{"compound": "orthorhombic Mg3Ga2Si2", "space_group": "#71", "method": "r2SCAN, with independent particles", "film's extinction coefficient k at 193 nm": 2.28, "film's refractive index n at 193 nm": 0.53, "thickness for an optical density of 3 at 193 nm [nm]": 51}
{"compound": "monoclinic Sr2Ca3Bi4", "space_group": "#14", "method": "r2SCAN with the gap of HSE06, with independent particles", "film's extinction coefficient k at 193 nm": 1.86, "film's refractive index n at 193 nm": 1.12}
{"compound": "rhombohedral LuHfN2", "space_group": "#166", "method": "r2SCAN, with independent particles", "film's extinction coefficient k at 193 nm": 1.17, "film's refractive index n at 193 nm": 2.45, "thickness for an optical density of 3 at 193 nm [nm]": 89}
{"compound": "orthorhombic ScPtZn", "space_group": "#63", "method": "r2SCAN, with independent particles", "film's extinction coefficient k at 193 nm": 2.29, "film's refractive index n at 193 nm": 1.38, "thickness for an optical density of 3 at 193 nm [nm]": 48}
{"compound": "monoclinic Pb7Bi4Se13", "space_group": "#12", "method": "r2SCAN+rVV10 with the gap of HSE06, with independent particles", "film's extinction coefficient k at 193 nm": 1.68, "film's refractive index n at 193 nm": 0.90}
{"compound": "Cs2Th2S5", "space_group": "Cmce", "method": "r2SCAN+rVV10 with the gap of HSE06, with independent particles", "film's extinction coefficient k at 193 nm": 1.34, "film's refractive index n at 193 nm": 2.27}
{"compound": "Mn3PtN antiperovskite", "method": "r2SCAN, with independent particles", "film's extinction coefficient k at 193 nm": 1.92, "film's refractive index n at 193 nm": 1.37}
{"compound": "orthorhombic TiW", "space_group": "#65", "method": "r2SCAN, with independent particles", "film's extinction coefficient k at 193 nm": 2.86, "film's refractive index n at 193 nm": 0.90, "thickness for an optical density of 3 at 193 nm [nm]": 39}
{"compound": "pyrite-type palladium pernitride", "method": "r2SCAN, with independent particles", "film's extinction coefficient k at 193 nm": 0.72, "film's refractive index n at 193 nm": 0.53}
{"compound": "Ba3OsN3", "space_group": "P63/m", "method": "r2SCAN with the gap of HSE06, with independent particles", "film's extinction coefficient k at 193 nm": 1.06, "film's refractive index n at 193 nm": 1.86}
{"compound": "monoclinic Y2ScTe4", "space_group": "#12", "method": "r2SCAN, with independent particles", "film's extinction coefficient k at 193 nm": 1.88, "film's refractive index n at 193 nm": 1.91, "thickness for an optical density of 3 at 193 nm [nm]": 56}
{"compound": "LaScPd", "space_group": "P4/nmm", "method": "r2SCAN, with independent particles", "film's extinction coefficient k at 193 nm": 2.01, "film's refractive index n at 193 nm": 0.91, "thickness for an optical density of 3 at 193 nm [nm]": 57}